DFT results

decomposition of chemisorbed or physisorbed AlH2I to surface-bound AlHI and H on Al/Ni-terminated NiAl(110); harmonic transition-state theory on RPBE//rev-vdW-DF2; log10 of the forward rate constant in s⁻¹ (200 °C): 13.0; log10 of the forward rate constant in s⁻¹ (300 °C): 13.1; log10 of the forward rate constant in s⁻¹ (400 °C): 13.1; log10 of the backward rate constant in s⁻¹ (300 °C, per site at unit coverages): 10.2; log10 of the reaction probability per collision from the gas (300 °C): 0.0
Ru(chd)(CO)3 adsorbed on Ru(10-11), chd: 1,3-cyclohexadiene; r²SCAN+rVV10//rev-vdW-DF2 (remark: the same calculation in rev-vdW-DF2 missed its lab check on binding energies; some starts fell apart, so it may be short-lived); harmonic free energy of adsorption at 10 Pa (200 °C): -3.78 eV; harmonic free energy of adsorption at 10 Pa (300 °C): -3.45 eV; harmonic free energy of adsorption at 10 Pa (400 °C): -3.13 eV
gaseous TaCl3Br, name: bromotrichlorotantalum; binary-encounter-Bethe (BEB) theory on Hartree-Fock orbitals with an ωB97M-V threshold (remark: not checked against measurements; Hartree-Fock's electronic state may differ from DFT's); total electron-impact ionization cross section at 50 eV: 15.7 Å²; total electron-impact ionization cross section at 70 eV: 16.5 Å²; total electron-impact ionization cross section at 100 eV: 15.8 Å²; total electron-impact ionization cross section at 200 eV: 12.3 Å²; total electron-impact ionization cross section at 500 eV: 7.08 Å²; total electron-impact ionization cross section at 1000 eV: 4.25 Å²
m-HfO2, palladium substituting for hafnium (Pd_Hf), overall spin moment 1 μB when the defect charge is +1, 0 μB when it is 0; HSE06 (remark: the host also self-traps holes; from an extrapolated curve; such barriers missed their lab check, and real ones can be far lower); classical capture barrier from the configuration-coordinate curves (hole capture at charge 0): 0.06 eV; Marcus capture barrier (hole capture at charge 0): 0.06 eV
a-Ga-Zn-O (cation ratio Ga:Zn = 1:1), Ga atom (neighbours O at 1.83, 1.84, 1.86 and 1.91 Å; nearest metal Zn at 3.05 Å; 2.6 Å from the defect) at interstitial H (charge 0; as H on metal; nearest metals Zn at 1.8 Å, Ga at 2.6 Å, Ga at 2.7 Å, Ga at 2.8 Å and Ga at 2.9 Å); r2SCAN (remark: a learned potential made the glass; this method's Ga and In couplings were 30 to 70% too small in two measured radicals; the isotropic part lacks core polarization; this form is never the stable one in HSE06); isotropic ⁶⁹Ga hyperfine coupling: -33.2 MHz; principal ⁶⁹Ga hyperfine value (smallest in size): -32.0 MHz; principal ⁶⁹Ga hyperfine value (middle in size): -33.3 MHz; principal ⁶⁹Ga hyperfine value (largest in size): -34.3 MHz
isolated slab with 3 metal-atom layers built from bulk P42/nmc ZrO2 in the (101) orientation, indices referred to a 3.6 × 3.6 × 5.2 Å cell, in-plane lattice parameters optimized, as-cut areas used, clean surfaces; r²SCAN+rVV10 (remark: not checked against measurements; the film left that phase as it relaxed, and what it became depends on the search); effective coordination number in cation layer 1 (counted from the surface, mean of both faces): 6.9; effective coordination number in cation layer 2 (counted from the surface, mean of both faces): 7.8
TiN (100), bare, reaction IMe → C5H8N2* (in which its C bonds to the surface's N; IMe = 1,3-dimethylimidazol-2-ylidene), A = 1.16 nm², P = 10 Pa; transition-state theory on r²SCAN+rVV10 (remark: this method missed its lab check on sticking probabilities; the product can fall back, so it assumes a further step that takes 1 s); log10 of the net rate per site in s⁻¹, ignoring competing reactions (150 °C): -3.6; log10 of the net rate per site in s⁻¹, ignoring competing reactions (250 °C): -3.3; log10 of the net rate per site in s⁻¹, ignoring competing reactions (350 °C): -4.5; log10 of the net rate per site in s⁻¹, ignoring competing reactions (450 °C): -5.9
gas-phase dissociative ionization e⁻ + AlMe2(OMe) → AlMe(OMe)⁺ + CH3 + 2 e⁻; PBE0-D3(BJ)//ωB97X-D3(BJ) (remark: not checked against measurements); thermochemical threshold energy at 0 K: 9.85 eV